PBEsol on HSE06 geometries gives the P_{Si}–P_{Si} center in β-Si3N4 (charge -1, spin 1/2, about C1 symmetry, nucleus: N with 3 Si at 1.72 to 1.74 Å, 3.04 Å from the atom with the most spin) (remark: this charge is never the stable one) an isotropic ¹⁴N hyperfine coupling a of 3.83 MHz, an axial ¹⁴N hyperfine coupling b (A∥ = a + 2b) of 1.73 MHz, a quadrupole coupling eQVzz/h of ¹⁴N of -2.27 MHz and a net spin on the atom (in its Voronoi cell) of 0.044 electrons.